Simulation summary

When the (010) surface of MgCdSeTe [Cc] (4.4 Å film) is calculated with HSE06 hybrid DFT, the EA is 3.07 eV.
When BaSO$_4$ (100) [Pnma] (film thickness 4.4 Å) is calculated with HSE12+SOC, the EA is 1.08 eV.
We ran HSE06 hybrid DFT on Ag$_3$Te (0001) [P6$_3$/mmc] (film thickness 4.7 Å) and found that its EA is 3.82 eV.
When the (11-20) surface of Ga3AlPSb3 [P3m1] (6.3 Å film) is calculated with DFT (PBEsol), the EA is 4.60 eV.